r²SCAN gives Ba2Mg4InSn3 (P-4m2) an elastic constant C$_{11}$ of 63.2 GPa, an elastic constant C$_{13}$ of 25.6 GPa, an elastic constant C$_{33}$ of 73.8 GPa, an elastic constant C$_{44}$ of 18.7 GPa and an elastic constant C$_{66}$ of 25.8 GPa.